First-principles data

According to PBE, a (010)-oriented film of TiSi$_{2}$ (thickness ≈ 8 Å, Al substituted for the outermost Si) has an electronic DOS in a window of about ±0.2 eV centered on the Fermi energy of 0.684 states/eV per atom.
According to vdW-DF-cx, the (001) surface of rutile VO$_{2}$ (slab thickness = 4.2 Å) has an electronic DOS in a window of about ±0.2 eV centered on the Fermi energy of 0.357 states/eV per atom, a spin polarization near the Fermi level of 98.58 % and a largest atomic spin magnetic moment of 0.738 μ_B.
According to PBE, rock-salt ScBi in Fm-3m has an electronic DOS in a window of about ±0.2 eV centered on the Fermi energy of 0.195 states/eV per atom and an average electron speed at the Fermi level of 6.400 10⁵ m/s.
According to PBE, the (11$\bar{2}$0) surface of PbSnSb$_{2}$ in R3m, #160 (slab thickness = 6.2 Å) (remark: doubtful) has an electronic DOS in a window of about ±0.2 eV centered on the Fermi energy of 0.473 states/eV per atom.
At the LDA level, a (100)-oriented film of AgIn (thickness ≈ 7 Å, indices referred to the ordered cell, Sn substituted for the outermost In) shows an electronic DOS in a window of about ±0.2 eV centered on the Fermi energy of 0.580 states/eV per atom.
At the PBE+D3(BJ) level, the (111) surface of AuGa$_{2}$ in Fm$\bar{3}$m, #225 (slab thickness = 10.7 Å) shows an electronic DOS in a window of about ±0.2 eV centered on the Fermi energy of 0.468 states/eV per atom.
According to LDA, IrPtAu$_{2}$ in P$\bar{6}$m2, #187 has an electronic DOS in a window of about ±0.2 eV centered on the Fermi energy of 1.248 states/eV per atom.
At the PBEsol level, the (11$\bar{2}$0) surface of hexagonal MoP (slab thickness = 8.0 Å) shows an electronic DOS in a window of about ±0.2 eV centered on the Fermi energy of 0.923 states/eV per atom.
According to r²SCAN, the (010) surface of HfTiSi$_{2}$ in Pmc2$_{1}$, #26 (slab thickness = 15.3 Å) has an electronic DOS in a window of about ±0.2 eV centered on the Fermi energy of 0.566 states/eV per atom.
At the PBE level, the (110) surface of ScZrCu$_{2}$ in P4/mmm, #123 (slab thickness = 9.0 Å) shows an electronic DOS in a window of about ±0.2 eV centered on the Fermi energy of 1.183 states/eV per atom.
According to PBE, the (100) surface of MnP-type PtGe in Pnma, #62 (slab thickness = 8.7 Å) has an electronic DOS in a window of about ±0.2 eV centered on the Fermi energy of 0.447 states/eV per atom.
According to WC, a (100)-oriented film of TaWMo (thickness ≈ 8 Å, indices referred to the ordered cell, Re substituted for the outermost Mo) has an electronic DOS in a window of about ±0.2 eV centered on the Fermi energy of 1.001 states/eV per atom.
According to LDA, a 2D sheet of TaWMoS$_{6}$ in Cm, #8 (1L nanosheet) has an electronic DOS in a window of about ±0.2 eV centered on the Fermi energy of 0.312 states/eV per atom.
According to PBE, a (110) film of Au (about 13 Å thick, with Pd for the outermost Au) (remark: doubtful) has an electronic DOS in a window of about ±0.2 eV centered on the Fermi energy of 0.429 states/eV per atom.
At the PBEsol level, the (001) surface of AuO2 in I41/amd (9.5 Å film) shows an electronic DOS in a window of about ±0.2 eV centered on the Fermi energy of 0.964 states/eV per atom.
According to PBEsol, a sheet of RhAsI in P3m1 (3 layers) has an electronic DOS in a window of about ±0.2 eV centered on the Fermi energy of 0.568 states/eV per atom.
According to PBEsol, the (001) surface of Nb$_{3}$CN$_{2}$ in Immm, #71 (slab thickness = 14.1 Å) has an electronic DOS in a window of about ±0.2 eV centered on the Fermi energy of 0.475 states/eV per atom.
According to r²SCAN, the (100) surface of MgNi$_{2}$P in Pnma, #62 (slab thickness = 12.8 Å) has an electronic DOS in a window of about ±0.2 eV centered on the Fermi energy of 0.385 states/eV per atom.
At the PBE level, the (010) surface of HfZrNbN$_{3}$ in Imm2, #44 (slab thickness = 9.0 Å) (remark: doubtful) shows an electronic DOS in a window of about ±0.2 eV centered on the Fermi energy of 0.397 states/eV per atom.
According to PBEsol, PtNiAl2 in Pmn21 has an electronic DOS in a window of about ±0.2 eV centered on the Fermi energy of 0.355 states/eV per atom.
At the r²SCAN level, the (111) surface of Ir2P in Fm-3m (9.7 Å film) shows an electronic DOS in a window of about ±0.2 eV centered on the Fermi energy of 0.296 states/eV per atom.
At the PBE+D3 level, the (001) surface of tetragonal LaC$_{2}$ (slab thickness = 6.6 Å) shows an electronic DOS in a window of about ±0.2 eV centered on the Fermi energy of 0.327 states/eV per atom.
At the r2SCAN+rVV10 level, the (111) surface of bcc Cr (slab thickness = 4.9 Å) shows an electronic DOS in a window of about ±0.2 eV centered on the Fermi energy of 1.189 states/eV per atom.
At the PBE level, the (001) surface of Ni in Fm-3m (5.2 Å film) shows an electronic DOS in a window of about ±0.2 eV centered on the Fermi energy of 1.599 states/eV per atom, a spin polarization near the Fermi level of -77.61 % and a largest atomic spin magnetic moment of 0.741 μ_B.